[mBEEF] Zn2SiF8(100) slab (C2/m), 8.7 Å thick film: electron affinity = 4.09 eV
[HSE06] Hf2PdSb3 (P-4m2): density of states within about 0.4 eV of the Fermi energy = 0.395 states/eV per atom
[WC] Mg4In2N (I41/amd), point defect V_In^0, 28-atom supercell, referenced to the pure elements (remark: doubtful: it includes the strain energy of another functional's geometry): E_form = 1.36 eV
[LDA] Sc3In5 (Cmmm), point defect Al_In (site 3 of 3), 1 in every 20 substituted (remark: doubtful: it includes the strain energy of another functional's geometry): energy of substitution = 0.14 eV
[PBEsol] Hf2MoPd (P4/mmm): elastic-constant Debye temperature TD = 282.5 K
[PBEsol+DMFT] IrCo2Al4 (Cmmm): long-time d-shell moment in the paramagnet (maximum over sites) = 0.131 Bohr magnetons, largest instantaneous d-shell moment m_inst = 1.347 Bohr magnetons, mass enhancement m*/m = 1.252
[PBE0] Cs2SrMnBr6 (P-3m1), point defect Mn_i^0, 30-atom host supercell: computed maximum gap around the Fermi energy = 2.174 eV, computed occupied-unoccupied gap = 1.715 eV, net μ_spin per cell = 18 Bohr magnetons, maximum local spin moment = 4.564 Bohr magnetons
[HSE06] InAlPAs (Pmm2): computed maximum gap around the Fermi energy = 1.865 eV, computed occupied-unoccupied gap = 1.865 eV
[PBEsol] Mg2Cd2Se3Te(11-20) slab (R3m), 6.5 Å thick film: surface energy = 0.40 J/m^2
[r2SCAN] Rh2ZnSn4 (R-3m), point defect Cu_Zn, 1 in every 4 substituted: energy of substitution = 0.27 eV
[r2SCAN] Y2SiS (I41/amd): V/N = 23.3 Å³/atom
[LDA] CsMnAs (P4/nmm) (remark: doubtful: this method may have relaxed the cell to another structure than the given one): density of states within about 0.4 eV of the Fermi energy = 0.548 states/eV per atom
[r2SCAN] Nb3GaC2 (P63/mmc), Zr substituting for Nb (3-fold site), 1 in 24: a = 3.134 angstrom, unit cell dimension c = 18.95 angstrom, average nearest-neighbor distance at the 3-coordinate dopant site = 2.251 angstrom, atomic volume change ΔΩ/Ω0 = 0.697 %
[r2SCAN+rVV10] AlSnS2 (R-3m), point defect V_S^0, 28-atom host supercell: density of states within about 0.4 eV of the Fermi energy = 0.122 states/eV per atom
[PBEsol] In8P3As2Sb3 (Cm), point defect V_In^0 (site 8 of 8), 48-atom supercell, referenced to the pure elements: E_form = 3.04 eV
[LDA] CaZrIr2Al(100) slab (I-4m2), 8.4 Å thick film (remark: doubtful: it includes the strain energy of another functional's geometry): surface energy = 1.77 J/m^2
[HSE06] Zr4TiCrN6 (P3m1), point defect O_N (site 3 of 6), 1 in every 24 substituted: net μ_spin per cell = 10.15 Bohr magnetons, maximum local spin moment = 2.364 Bohr magnetons
[PBEsol] Ti3MoCu2 (P4/mmm), (101) surface, 11.8 Å film: surface energy = 2.48 J/m^2
[r2SCAN+D3(BJ)] Sc3InS6 (R3), point defect Sb_S (site 2 of 2), 1 in every 24 substituted: net μ_spin per cell = 1 Bohr magnetons, maximum local spin moment = 0.348 Bohr magnetons
[SevenNet-0 (machine-learned potential)] Ba3Ga4Si2 (C2/m), point defect V_Ga^0 (next to 1 Ga and 2 Si), 27-atom supercell, referenced to the pure elements: E_form = 0.93 eV
[HSE06] Ba4Bi2S(110) slab (C2/m), 8.9 Å thick film: computed Eg (direct) = 1.115 eV
[rev-vdW-DF2] ScBiSb2S3Te3 (Pm): formation enthalpy = -0.58 eV/atom
[r2SCAN] RbBrCl2 (P63/mmc), point defect V_Rb^0, 32-atom host supercell: computed maximum gap around the Fermi energy = 2.822 eV, computed occupied-unoccupied gap = 0.000 eV
[HSE06] Ge2Si3 (Imma), point defect Si_i^0, 50-atom host supercell: computed maximum gap around the Fermi energy = 0.815 eV, computed occupied-unoccupied gap = 0.000 eV
[r2SCAN] Y2RuNi3P4 (P-4m2), point defect S_P (site 2 of 3), 1 in every 16 substituted: density of states within about 0.4 eV of the Fermi energy = 0.427 states/eV per atom
[PBEsol] Y2Ir3Ga (P63/mmc): computed band-gap energy = 0.00 eV
[PBEsol] Mg3RhZn8 (Cm): density of states within about 0.4 eV of the Fermi energy = 0.237 states/eV per atom
[OFR2] HfTiSi (P4/nmm) (remark: doubtful: it includes the strain energy of another functional's geometry): formation enthalpy = -0.73 eV/atom
[SOGGA] Co3Ag2Al(100) slab (C2/m), 16.2 Å thick film (remark: doubtful: the cells may differ in a second way, such as a distortion that only some of them made, so their differences needn't come from the stated change): total magnetic moment per atom = 0.77 μB per atom
[MACE-MPA-0 (machine-learned potential)] LaSc2Ga4(001) slab (Immm), 8.8 Å thick film: surface energy = 1.03 J/m^2
[HSE03] HfZr2Se2Te4 (Cm), nanosheet, 1L: computed Eg (direct) = 0.328 eV
[r2SCAN+D3(BJ)] Hf2TaSe3Te3 (P1): V/N = 27.0 Å³/atom